{"formula": "ZrMoS4", "sg": "Cmmm, orthorhombic", "xc": "SCAN", "electronic density of states near the Fermi level (within about 0.2 eV) [states/eV per atom]": 0.762}
{"formula": "Ge2SbAuTe5", "sg": "P3m1, trigonal", "case": "(0001) in-plane biaxial strain of +2%", "xc": "r2SCAN meta-GGA", "electronic density of states near the Fermi level (within about 0.2 eV) [states/eV per atom]": 0.586}
{"formula": "B2 AgSc", "xc": "DFT-LDA", "electronic density of states near the Fermi level (within about 0.2 eV) [states/eV per atom]": 0.847, "average Fermi velocity [10⁵ m/s]": 4.397}
{"formula": "Mo2BiTlO6", "sg": "Pmm2, orthorhombic", "case": "(100) in-plane biaxial strain of +1.5%", "xc": "rev-vdW-DF2", "electronic density of states near the Fermi level (within about 0.2 eV) [states/eV per atom]": 0.344, "avg. in-plane stress (+ = tension) [GPa]": 4.613}
{"formula": "CuAgCd", "sg": "Imma, orthorhombic", "case": "(010) in-plane biaxial strain of +1%", "xc": "AM05", "electronic density of states near the Fermi level (within about 0.2 eV) [states/eV per atom]": 0.343}
{"formula": "GaB2N2Sb", "sg": "Cm, monoclinic", "case": "8 GPa", "xc": "optB88-vdW", "electronic density of states near the Fermi level (within about 0.2 eV) [states/eV per atom]": 0.258}
{"formula": "bcc elemental iron", "lab value": "shear modulus = 83 GPa (298 K), Young's modulus = 200 GPa (α), C11 = 237 GPa (bcc, 250 K)", "xc": "DFT (PBEsol)", "electronic density of states near the Fermi level (within about 0.2 eV) [states/eV per atom]": 0.946, "average Fermi velocity [10⁵ m/s]": 4.138, "electron spin polarization in an energy window around E_F [%]": 45.15, "shear modulus (VRH average) [GPa]": 101.8, "modulus of elasticity (Hill average) [GPa]": 264.8, "elastic modulus C11 [GPa]": 322.6}
{"formula": "Mn2SbPb", "sg": "P-6m2, hexagonal", "xc": "MS2", "electronic density of states near the Fermi level (within about 0.2 eV) [states/eV per atom]": 0.423, "average Fermi velocity [10⁵ m/s]": 6.082, "electron spin polarization in an energy window around E_F [%]": 2.27, "largest atomic spin magnetic moment [Bohr magnetons]": 3.528}
{"formula": "TaNiO4", "sg": "Cmmm, orthorhombic", "xc": "DFT (PBE)", "electronic density of states near the Fermi level (within about 0.2 eV) [states/eV per atom]": 0.333, "electron spin polarization in an energy window around E_F [%]": 25.30, "shear modulus (VRH average) [GPa]": 75.20, "modulus of elasticity (Hill average) [GPa]": 191.0, "largest atomic spin magnetic moment [Bohr magnetons]": 0.903, "polycrystalline Poisson's ratio ν (Hill average)": 0.270}
{"formula": "ScBN2", "sg": "C2/m, monoclinic", "case": "(001) in-plane biaxial strain of +1.2%", "xc": "DFT-LDA", "electronic density of states near the Fermi level (within about 0.2 eV) [states/eV per atom]": 0.120}
{"formula": "GaSc2BBi4", "sg": "P3m1, trigonal", "xc": "revPBE", "remark": "doubtful", "electronic density of states near the Fermi level (within about 0.2 eV) [states/eV per atom]": 0.131}
{"formula": "MoCoSi4", "sg": "R-3m", "xc": "DFT (PBEsol)", "electronic density of states near the Fermi level (within about 0.2 eV) [states/eV per atom]": 0.418}